Calculated properties

At the PBEsol level, the band of the bend of OH bonded to Hf and Zr (mixed with the Hf-O stretch of OH bonded to Hf and Zr; the lower in wavenumber of 2 such; one mode per cell) at the reacting site after the step Hf-O-H* + ZrCl4 → Hf-O-ZrCl3* + HCl (earlier: HfCl4 binds at O-H and loses Cl as HCl, then H2O replaces the grafted group's Cl with OH, releasing HCl (three times)) on alpha-cristobalite SiO2 (101) surface carrying 4.9 × 10¹⁴ single silanols/cm² (A_cell = 1.6 nm²) (remark: not checked against measurements; the product may have lower forms; rough, from few k-points) shows an infrared intensity (per cell, summed over both in-plane directions) of 54 km/mol.
At the rev-vdW-DF2 level, the band of the symmetric C-H stretch of CH3 bonded to Si (3 modes per cell) at the reacting site after the step Si-H* + SiMe3Cl → Si-SiMe3* + HCl on H-terminated Si(100)-(2×1) (one H per dimer atom) (A_cell = 1.2 nm²) (remark: not checked against measurements; the product may have lower forms) shows an infrared intensity (per cell, field normal to the surface) of 11 km/mol.
According to PBEsol, the band of the rock of CH3 bonded to N (the 2nd highest in wavenumber of 3 such; 3 modes per cell) at the reacting site after the step Si-H* + Hf(NMe2)4 → Si-Hf(NMe2)3* + HNMe2 on Si0.5Ge0.5(100)-(2×1), with one H on each dimer atom (1.2 nm² cell) (remark: not checked against measurements; one random arrangement of the alloy; the product may have lower forms; rough, from few k-points) has an infrared intensity (per cell, summed over both in-plane directions) of 3.1 km/mol.
At the PBEsol level, the band of the bend of NH bonded to three Ga (12 modes per cell) on GaN(10-10), with one F on each top Ga and one H on each top N (1.0 nm² cell) (remark: not checked against measurements) shows an infrared intensity (per cell, field normal to the surface) of 8.4 km/mol.
According to rev-vdW-DF2, the band of the bend of OH bonded to two Al (the higher in wavenumber of 2 such; one mode per cell) at the reacting site before the step O-H* + SiH2Cl2 → O-SiH2Cl* + HCl on hydroxylated α-Al2O3(0001), with 15.3 bridging OH per nm² (1.4 nm² cell) (remark: not checked against measurements) has an infrared intensity (per cell, field normal to the surface) of 1.3 km/mol.
According to rev-vdW-DF2, the band of the symmetric Ru-N stretch of NH bonded to N and two Ru (mixed with the skeletal bend at NH bonded to N and two Ru; skeletal bend at Ru bonded to N and 9 Ru; one mode per cell) at the reacting site after the step N2H4 → NHNH2* + H* (N2H4 dissociates at a bond to H) on clean Ru(0001) (A_cell = 1.0 nm²) (remark: not checked against measurements; the product may have lower forms) has an infrared intensity (per cell, field normal to the surface) of 0.4 km/mol.
According to rev-vdW-DF2, the band of the bend of NH bonded to two Si (the highest in wavenumber of 4 such; one mode per cell) at the reacting site after the step N-H* + Si(nPr)Cl3 → N-Si(nPr)Cl2* + HCl on (0001)-oriented β-Si3N4 with 6.0 NH2 and 6.0 NH surface species per nm² (A_cell = 1.5 nm²) (remark: not checked against measurements; the product may have lower forms) has an infrared intensity (per cell, field normal to the surface) of 80 km/mol.
At the r2SCAN+rVV10 level, the band of the O-H stretch of weakly hydrogen-bonded OH bonded to Hf (the lower in wavenumber of 2 such; one mode per cell) at the reacting site after the step O-H* + HfI4 → O-HfI3* + HI on hydroxylated monoclinic HfO2(-111) with terminal and bridging OH densities of 2.3 and 2.3 nm⁻² respectively (A_cell = 1.3 nm²) (remark: not checked against measurements; the product may have lower forms) shows an infrared intensity (per cell, field normal to the surface) of 28 km/mol.
According to PBEsol, the band of the skeletal bend at C bonded to As and three C (mixed with the bend of AsH bonded to Al and C; bend of AsH bonded to three Al; the 2nd highest in wavenumber of 3 such; one mode per cell) at the reacting site after the step AsH2C(CH3)3(g) → AsHC(CH3)3* + H* (at two bonded surface atoms (bare Al and bare As)) on clean AlAs(110) (A_cell = 1.4 nm²) (remark: not checked against measurements; the product may have lower forms) has an infrared intensity (per cell, field normal to the surface) of 0.2 km/mol.
At the PBEsol level, the band of the bend of GeH bonded to three Ge (4 modes per cell) at the reacting site before the step GeH3* → GeH* + H2(g) (at two bonded surface atoms (Ge-GeH3 and Ge-H)) on otherwise H-covered Ge(110) (1.4 nm² cell) (remark: not checked against measurements) shows an infrared intensity (per cell, field normal to the surface) of 2.6 km/mol.
At the PBEsol level, the band of the antisymmetric deformation of SiH3 bonded to C (the lower in wavenumber of 2 such; one mode per cell) at the reacting site after the step SiH4(g) → SiH3* + H* (at two bonded surface atoms (bare Si and bare C)) on otherwise H-covered 4H-SiC(11-20) (1.1 nm² cell) (remark: not checked against measurements; the product may have lower forms; rough, from few k-points) shows an infrared intensity (per cell, summed over both in-plane directions) of 34 km/mol.
According to PBEsol, the band of the N-H stretch of hydrogen-bonded NH bonded to three Al (one mode per cell) at the reacting site after the step N-H* + MoO2Cl2 → N-MoO2Cl* + HCl on (NH2 + H)/AlN(10-10) at full coverage (one NH2 atop each surface Al, one H atop each surface N) (A_cell = 0.9 nm²) (remark: not checked against measurements; the product may have lower forms) has an infrared intensity (per cell, field normal to the surface) of 110 km/mol.